Simulation summary

Zn₄STe₃ (space group R3m)
functional: Stillinger-Weber (force field)
average volume per atom: 26.1 Å^3/atom

Cd4Hg2S5Se (space group P3m1)
functional: LDA
remark: doubtful: it includes the strain energy of another functional's geometry
formation energy from the elements: -0.49 eV per atom

AlCu₃Ir₄ (space group I4/mmm)
functional: HSE
calculated band gap: 0.00 eV

Al₂Ga₃P₄Sb (space group Cm)
functional: PBEsol+D3
remark: doubtful: it includes the strain energy of another functional's geometry
formation energy from the elements: -0.37 eV per atom

Al₄NiCo₂Ru (space group P4/mmm), under biaxial strain of +2.4% in the (100) plane
functional: HSE
magnetic moment per atom: 0.21 Bohr magnetons per atom

Y8Pd (space group P-62m), -2.4% biaxial strain in the (0001) plane
functional: SCAN
D(E) averaged from about 0.2 eV below to about 0.2 eV above E_F: 1.187 states/eV per atom

NiLaBaSbO₆ (space group Cm), under 4 GPa pressure
functional: GGA-PBEsol
calculated band gap: 0.54 eV

PtLa₂As₂ (space group P6₃/mmc)
functional: LAK
calculated band gap: 0.00 eV

C₄H₁₆B₅NO₁₁ (space group P1), under biaxial strain of -1.5% in the (001) plane
functional: r²SCAN+rVV10
average in-plane stress (σ_xx + σ_yy)/2 (tensile > 0): -0.485 GPa

Cu₅Ni₂Co (space group C2/m)
functional: SCAN
magnetic moment per atom: 0.30 Bohr magnetons per atom

PrTeCl (space group P4/nmm)
functional: r²SCAN
largest on-site spin moment: 1.920 μB

UPd2Sn3 (space group P6/mmm)
functional: GGA-PBEsol
remark: not the ground state
average volume per atom: 21.6 Å^3/atom

GaNa₂H₅ (space group P4/mmm)
functional: AM05
formation energy from the elements: 0.03 eV per atom

PbPdTi (space group F4̄3m)
functional: TASK
electron band mass: 0.94 m₀

Ge₂Bi₂Te₅, ultrathin sheet
functional: GGA-PBEsol
directionally averaged hole effective mass (harmonic mean): 0.507 m₀

CaLaSe2 (space group P4/mmm)
functional: PBEsol+SOC
elastic constant C13: 17.58 GPa
elastic constant C33: 158.4 GPa
elastic constant C44: 22.42 GPa
polycrystalline Poisson's ratio ν (Hill average): 0.265
polycrystalline longitudinal elastic wave velocity v_l: 4.633 km s⁻¹
transverse sound velocity v_t of the polycrystalline aggregate: 2.621 km s⁻¹

C₁₈H₁₀Cl₂O₂S₂ (space group P1̄)
functional: r²SCAN+D4
remark: doubtful
directionally averaged hole effective mass (harmonic mean): 6.036 m₀

Pb₃Au₂ (space group P6₃/mmc), under biaxial strain of -0.5% in the (0001) plane
functional: vdW-DF
average volume per atom: 29.9 Å^3/atom

InCu₂BSe₄ (space group Fmm2)
functional: HSE
remark: doubtful: it includes the strain energy of another functional's geometry
relative energy E_rel (reference: I4̄ ordering): 4.741 meV atom⁻¹

BSiPN4 (space group R3)
functional: r²SCAN
electron band mass: 1.56 m₀

Ni₃Co (space group P6̄m2), under biaxial strain of +0.5% in the (0001) plane
functional: N12
magnetic moment per atom: 0.83 Bohr magnetons per atom
lab value: unstrained Co0.25Ni0.75 (alloy, fcc, Fm-3m): saturation moment per atom 0.876 μB (298 K)

Bi₂LaO₄Cl (space group P4/mmm)
functional: HSE
average volume per atom: 17.8 Å^3/atom

Al₇InAs₇P (space group Cm), under 2 GPa pressure
functional: GGA-PBEsol
directionally averaged hole effective mass (harmonic mean): 0.264 m₀

CuCo₂CrN (space group P4/mmm)
functional: GGA-PBEsol
magnetic moment per atom: 0.75 Bohr magnetons per atom